DFT results

Compound & Space group & System & Method & Remark & Result \\
\hline
CoWP & Pnma & +2.4% shear, axes [010] and [001] & r²SCAN & - & average DOS within approximately ±0.4 eV of the Fermi level 0.556 states/eV per atom; strain energy E$_{s}$ 2.702 meV/atom; shearing stress 2.990 GPa \\
Ti$_{2}$TaNbCo$_{8}$ & R3m & at 5 GPa & GGA-PBE & - & average DOS within approximately ±0.4 eV of the Fermi level 1.431 states/eV per atom \\
CuCdSnO$_{3}$ & P4mm & - & r2SCAN+D3(BJ) & - & average DOS within approximately ±0.4 eV of the Fermi level 0.227 states/eV per atom \\
Ta$_{5}$NbN$_{6}$ & P-6 & - & LAK & - & average DOS within approximately ±0.4 eV of the Fermi level 0.087 states/eV per atom \\
Pd$_{8}$Pb$_{3}$Si & P-6m2 & - & SCAN & - & average DOS within approximately ±0.4 eV of the Fermi level 0.455 states/eV per atom \\
titanium(III) phosphide & Fm-3m & initial structure: rock salt & r²SCAN & - & average DOS within approximately ±0.4 eV of the Fermi level 0.604 states/eV per atom \\
TiV$_{2}$NbO$_{8}$ & C2/m & - & GGA-PBE & - & average DOS within approximately ±0.4 eV of the Fermi level 0.480 states/eV per atom; spin polarisation in the vicinity of the Fermi level 91.82 %; highest spin moment of any atom 1.089 Bohr magnetons \\
Nb$_{2}$TiWS$_{8}$ & Cm & - & AM05 & - & average DOS within approximately ±0.4 eV of the Fermi level 0.374 states/eV per atom \\
barium ferroniobate & P4/mmm & spin polarization neglected & r²SCAN & doubtful & average DOS within approximately ±0.4 eV of the Fermi level 0.416 states/eV per atom \\
WHfSTe3 & P-3m1 & - & r²SCAN & - & average DOS within approximately ±0.4 eV of the Fermi level 0.279 states/eV per atom \\
YMn3Nb3Ge6 & P6mm & +1.6% biaxial strain in the (0001) plane, other dimensions held & optB86b-vdW & - & average DOS within approximately ±0.4 eV of the Fermi level 0.524 states/eV per atom; spin polarisation in the vicinity of the Fermi level 7.51 %; highest spin moment of any atom 2.108 Bohr magnetons \\
Ba$_{2}$MnCdO$_{4}$ & P4/mmm & (001) in-plane biaxial strain of +2.4%, no out-of-plane cell relaxation & GGA-PBEsol & - & average DOS within approximately ±0.4 eV of the Fermi level 0.157 states/eV per atom; highest spin moment of any atom 2.363 Bohr magnetons; avg. in-plane stress (+ = tension) 4.489 GPa \\
Ni$_{3}$O$_{4}$ spinel & - & - & GGA-PBE & - & average DOS within approximately ±0.4 eV of the Fermi level 0.618 states/eV per atom \\
HfZr$_{2}$NbO$_{8}$ & Pmm2 & - & r²SCAN & - & average DOS within approximately ±0.4 eV of the Fermi level 0.255 states/eV per atom \\
Ba$_{3}$TaTi$_{2}$O$_{9}$ & P4/mmm & +2.25% shear, axes [100] and [001] & GGA-PBE & doubtful & average DOS within approximately ±0.4 eV of the Fermi level 0.196 states/eV per atom \\
TaNbP2 & P3m1 & - & r²SCAN & - & average DOS within approximately ±0.4 eV of the Fermi level 0.537 states/eV per atom \\